* W (space group Im-3m), randomly placed Cu atoms on W sites, 12.0 per 100 lattice sites, atoms at rest, averaged over directions: LDA + Kubo-Greenwood on PBEsol geometries (remark: spin-orbit coupling, which is left out, would probably raise it) ρ$_{0}$ 66.2 μΩ-cm, ratio of residual resistivity ρ$_{0}$ to defect content 5.5 μΩ cm per % of sites
* hafnon (hafnium silicate), substitutional nickel impurity at the hafnium site, charge -2, spin 1, about C2v symmetry, nucleus: Si with 4 O at 1.61 to 1.63 Å, 2.71 Å from the atom with the most spin: HSE06 spin-up minus spin-down electron count in the atom's Voronoi cell 0.001 electrons
* indium zinc oxide (amorphous, 2 In per 1 Zn), O atom (neighbours Zn at 2.12 Å (which has 4 O), In at 2.12 Å (6 O), In at 2.19 Å (6 O), In at 2.30 Å (6 O)), sample 6, generated by quenching, no defect introduced: HSE06 ΔSCF on r2SCAN geometries (remark: not checked against measurements; a learned potential made the glass) O 1s core-level shift (CLS) from the mean O binding energy in the pristine film -0.26 eV
* hexagonal boron nitride, boron antisite on the nitrogen site, at the measured lattice, charge -1, spin 1/2, about C3v symmetry, nucleus: B with 3 N at 1.45 Å, 2.87 Å from the atom with the most spin: HSE06 (remark: in a test radical the isotropic part was over 25% off the all-electron value) a$_{iso}$(¹¹B) -1.64 MHz, axial part b of the boron-11 hyperfine tensor (where A∥ = a + 2b) 0.84 MHz
* zinc-blende SiGe (space group F-43m), interstitial Mn, an ordered alloy, charge 0, spin 3/2, about C3v symmetry, nucleus: Mn with 4 Si at 2.43 to 2.53 Å and 6 Ge at 2.77 to 2.86 Å, part of the defect and with the most spin: PBEsol on HSE06 geometries (remark: the ground state is unsure) spin-up minus spin-down electron count in the atom's Voronoi cell 2.893 electrons
* second intermediate in the aqueous oxidation of the Ge-Si bond of Ge(OH)F2-SiH3 (a cluster model of SiGe) by HO2⁻, 3 further explicit waters, etchant at 1 mol/L, multistep oxidation; at this point: with the bond broken and nothing in its place: ωB97M-V/SMD//B3LYP-D4 charge of the central Ge in Knizia's intrinsic atomic orbital scheme 0.92 e, IAO atomic charge on the departing Si atom 1.01 e
* reaction Ni(iPr-dad)2* → Ni(CH3CH(CH2)NCHCHNCH(CH3)CH3)(iPr-dad)* + H* on Al-terminated NiAl(100), iPr-dad: 1,4-diisopropyl-1,4-diazabutadiene: rev-vdW-DF2 (remark: this method puts whole depositions too far uphill) energy change of the surface reaction, each species adsorbed on its own -4.15 eV
* H-covered In0.5Ga0.5P(001)-2×2, band of the P-H stretch of PH bonded to Ga, In and P (one mode per cell) at the reacting site before the step Zn(CH3)2(g) + H* → ZnCH3* + CH4(g) (at a surface P atom; with one H on each dimer), 1.3 nm² cell: r2SCAN+rVV10 ⟨d⟩ of the stretching bonds 1.414 angstrom, bond-parallel Cartesian force constant k$_{∥}$ between the two bonded atoms 20.3 eV/Å²
* initially bare rutile SnO2(110), after adsorbing 4.7 HBr per nm², 1.29 nm² cell: r2SCAN+rVV10 (remark: sensitive to the slab's thickness) mean net atomic charge (Bader) before modification, surface O that gains 1 added H neighbors -1.22 e, ⟨q$_{Bader}$⟩ after modification, surface O coordinated by 1 added H -1.26 e, mean d(O–Sn) of intact back bonds, pre-modification, surface O receiving 1 added H 1.978 angstrom, mean bond distance from surface O carrying 1 added H to its back-bonded Sn neighbors, intact bonds, after modification 2.102 angstrom
* amorphous Ta2O5, reaction Ta-O + CH3OH → Ta-OCH3 + H-O of one molecule with one Ta-O bond, at one 1.9 Å bond picked for a low transition state, with the attacked Ta bonded to 6 O, and the leaving O to 2 Ta at an angle of 130° to the bond, in the product: r2SCAN+rVV10 (remark: a learned potential made the glass; other bonds change too; the attacked bond doesn't fully break) partial charge of the attacked tantalum from Bader analysis 2.98 e, Bader charge q(O) of the leaving atom -1.26 e, q$_{Bader}$(O of the molecule) -1.21 e, Bader effective charge of the H atom that undergoes transfer 0.67 e
* amorphous 1:4:1 indium-gallium-zinc oxide, O atom (neighbours Ga at 1.86 Å (which has 4 O), In at 2.05 Å (5 O), In at 2.16 Å (5 O)), sample 7, generated by quenching, no defect introduced: HSE06 ΔSCF on r2SCAN geometries (remark: not checked against measurements; a learned potential made the glass) O 1s core-level shift (CLS) from the mean O binding energy in the pristine film 0.05 eV
* indium gallium oxide (amorphous, 3 In per 1 Ga), O atom (bonded to 3 In; 3.00 Å from the defect) at an O vacancy with one H 2.3 Å away (charge -1; as H on metal; the missing O was bonded to 3 In; the metals nearest to the vacant site are In at 1.3 Å, In at 2.0 Å, In at 2.5 Å, In at 3.7 Å and In at 3.8 Å): r2SCAN (remark: not checked against measurements; a learned potential made the glass; the structure isn't a minimum in HSE06; it may ionize in a larger cell; metals trap two of the electrons, and in HSE06 such forms are almost never as stable as charge +1; without the cell's charged background, about 0.2 eV higher per unit of positive charge; with the core hole its sign may differ) O 1s binding energy shift in the initial-state approximation, relative to the O mean in the pristine film -0.74 eV, O 1s binding energy shift in the initial-state approximation, relative to the same atom without the defect -0.20 eV
* AlH(CH$_{3}$)$_{2}$* → AlH(CH$_{3}$)* + CH$_{3}$* step on a mixed Al/Ir-terminated IrAl(110) slab carrying 9.8 co-adsorbed F per nm², A = 1.02 nm²: optB88-vdW//rev-vdW-DF2 (remark: the same calculation in rev-vdW-DF2 missed its lab check on clean surfaces' barriers; the surface itself rearranges; the layer rearranges into a higher form than its reference, and a lower one may exist; an adsorbed state may be short-lived; it may split as it lands; the layer has a lower arrangement that the search missed; the saddle has no imaginary mode on a rigid slab; the search may have missed a lower arrangement of the layer; may include a further rebuilding of the surface) activation energy (E$_{a}$) relative to the adsorbed reactant state 0.21 eV
* InAlP$_{2}$ (space group P$\bar{4}$m2, #115), substitutional silicon impurity at the indium site: r2SCAN with HSE06 band edges (remark: this method missed its lab check) most positive thermodynamically stable charge state 1 e, lowest stable charge state 0.00 e
* molybdenum phosphide (space group P$\bar{6}$m2, #187), vacancy-mediated migration of palladium, substitutional on the Mo site, paired with V_Mo: PBEsol on r2SCAN geometries (remark: not checked against measurements; a structure wasn't relaxed in its final electronic state; an upper bound; activation energies built on it missed their lab check) activation energy for migration within the (001) plane 4.06 eV, upper bound on the migration barrier for three-dimensional diffusion 5.58 eV, energy of the highest solute–vacancy exchange transition state above the lowest-energy solute–vacancy pair 0.88 eV
* monoclinic ZrO2 (space group P21/c), Cl on O's site next to Ta on Zr's site, charge 0, spin 1, on the O site with 3 Zr at a mean 2.09 Å, about C1 symmetry, nucleus: O with 1 Ta at 2.10 Å and 3 Zr at 2.14 to 2.27 Å, 2.1 Å from the atom with the most spin: r2SCAN on HSE06 geometries quadrupolar coupling constant χ of oxygen-17 -1.11 MHz, spin-up minus spin-down electron count in the atom's Voronoi cell 0.089 electrons